First-principles data

- monoclinic zirconium(IV) oxide, hydrogen–scandium complex (Hᵢ–Sc_Zr), charge state 0: DFT-r2SCAN (remark: such values missed their lab check) initial-state ΔBE(O 1s) vs. defect-free crystal (single atom at r = 1.3 Å from defect center) 1.12 eV, initial-state ΔBE(O 1s) vs. defect-free crystal (single atom at r = 1.6 Å from defect center) -0.16 eV, initial-state ΔBE(O 1s) vs. defect-free crystal (single atom at r = 2.2 Å from defect center) -0.17 eV, initial-state ΔBE(O 1s) vs. defect-free crystal (single atom at r = 2.5 Å from defect center) -0.21 eV, initial-state ΔBE(O 1s) vs. defect-free crystal (single atom at r = 2.8 Å from defect center) -0.14 eV, initial-state ΔBE(O 1s) vs. defect-free crystal (single atom at r = 2.9 Å from defect center) -0.09 eV
- a-HfO₂ functionalized with OH at 6.7 groups/nm², C atom (in a molecule with no bond to the surface; bonded to 3 H and C; one of 2 alike) of intact adsorbed 3-hexyne, coverage 0.84 × 10¹⁴ cm⁻²: r2SCAN on r2SCAN+rVV10 geometries (remark: one small patch, and a learned potential made the glass) net Bader charge of the carbon atom in the ground state 0.09 e, q_Bader(C) with the core hole (hole charge included) -1.09 e, number of electrons gained by the adsorbate on core-hole formation from Bader analysis, which overestimates the charge transfer 0.08, spread of the C 1s initial-state shifts across like atoms (highest minus lowest) 0.28 eV